At the r2SCAN level, NiZr6Si2 in P-62m (remark: metallic, and in good metals electrons carry most of the heat) shows a ratio of bulk to shear moduli (K/G) of 2.03, a longitudinal sound velocity of 5.76 km/s, a shear-wave speed c_s of 3.14 km/s, an average sound speed v_avg of 3.50 km/s, a Debye temperature (Θ_D) of 389 K and a minimum lattice thermal conductivity κ_min of 0.93 W/m·K.
At the r2SCAN level, ordered Ta0.25Nb0.75Mn2 in P1 (remark: metallic, and in good metals electrons carry most of the heat) shows a ratio of bulk to shear moduli (K/G) of 0.99, a longitudinal sound velocity of 5.14 km/s, a shear-wave speed c_s of 3.37 km/s, an average sound speed v_avg of 3.70 km/s, a Debye temperature (Θ_D) of 451 K and a minimum lattice thermal conductivity κ_min of 1.1 W/m·K.
According to r2SCAN+U, rhombohedral ferric fluoride in R-3c has a ratio of bulk to shear moduli (K/G) of 0.66, a longitudinal sound velocity of 4.52 km/s, a shear-wave speed c_s of 3.20 km/s, an average sound speed v_avg of 3.47 km/s, a Debye temperature (Θ_D) of 441 K and a minimum lattice thermal conductivity κ_min of 1.1 W/m·K.
According to r2SCAN, La2Rh3PtGa4 in P-4m2 (remark: metallic, and in good metals electrons carry most of the heat) has a ratio of bulk to shear moduli (K/G) of 3.80, a longitudinal sound velocity of 4.30 km/s, a shear-wave speed c_s of 1.90 km/s, an average sound speed v_avg of 2.14 km/s, a Debye temperature (Θ_D) of 239 K and a minimum lattice thermal conductivity κ_min of 0.63 W/m·K.